Calculated properties

AlAsO<sub>4</sub> (100) (space group I-4) | r²SCAN+rVV10 | surface energy σ 1.07 J/m²
Sr<sub>4</sub>Y<sub>2</sub>(Se<sub>2</sub>)(P<sub>2</sub>Se<sub>6</sub>)Se<sub>4</sub> (space group P2<sub>1</sub>) | r2SCAN | cell volume per atom 30.5 Å3/atom
YCu<sub>2</sub>O<sub>4</sub> (space group C2/c) | r2SCAN | largest altermagnetic splitting between spin-up and spin-down bands 0.14 eV | mean altermagnetic band splitting 0.037 eV | energy gain of the most stable altermagnetic configuration over the lowest non-altermagnetic one 2.3 meV per magnetic atom
MgBeH4 (space group Pnma) | HSEsol | cell volume per atom 8.6 Å3/atom